1. ordered BaCd0.5Zn0.5AsF (space group P-4m2): r²SCAN ΔEf -2.09 eV atom⁻¹
2. Rb2Pd4U6Se17 (space group P4/mnc): r²SCAN+rVV10 ΔEf -1.26 eV atom⁻¹